Simulation summary

- trigonal CoNiCu6 in P3m1, (11-20)-oriented surface, 5.0 Å slab: DFT (PBEsol) surface energy σ 2.13 J m-2
- tetragonal BeCdO2 in I-42d, (110)-oriented surface, 9.8 Å slab: DFT (PBEsol) surface energy σ 1.03 J m-2
- KTl2Br3 in Immm, (010) surface, 6.5 Å film: HSE06 hybrid DFT calculated min. direct gap 4.157 eV
- orthorhombic OsSi2 (osmium disilicide) in Cmce, (001)-oriented surface, 10.3 Å slab: HSE06 hybrid DFT (remark: doubtful: it includes the strain energy of another functional's geometry) surface energy σ 2.38 J m-2
- monoclinic Fe2Pd8Au in C2/m, (110)-oriented surface, 11.2 Å slab: HSE06 hybrid DFT calculated electronic band gap 0.00 eV
- Zr4S7Se in Cm, sheet, 1 layer: TASK electron effective mass m* 0.53 m₀
- rhombohedral CuSbF6 (copper(I) hexafluoroantimonate) in R-3, neutral antisite Sb on the Cu sublattice, periodic cell with 32 atoms: PBEsol+DMFT maximum dynamically screened moment of a d shell in the paramagnetic state 0.976 Bohr magnetons, largest instantaneous d-shell magnetic moment 0.990 Bohr magnetons
- Sc3GaO6 in R-3, Zn substituting for Ga (site 1 of 2), 1 in 4: HSE06 hybrid DFT calculated largest energy gap near the Fermi level 5.099 eV, calculated occupied-unoccupied gap 0.547 eV, total spin moment per cell 1 Bohr magnetons, largest on-site spin moment 0.139 Bohr magnetons
- B19′ NiTi, (100)-oriented surface, 11.3 Å slab: HSE06 hybrid DFT E_vac − EF 3.03 eV
- Ca4Mg6ZnIn3 in P1: HSE06 hybrid DFT calculated electronic band gap 0.00 eV
- Ga7N3Sb4 in R3: DFT (PBEsol) enthalpy of formation -0.04 eV per atom
- trigonal Mg3Sc9O2 in P-3m1, Zn-for-Mg substitution (site 1 of 2), on 1 of 6 sublattice sites: HSE06 hybrid DFT N(E) within ~0.4 eV of EF 0.640 states/eV per atom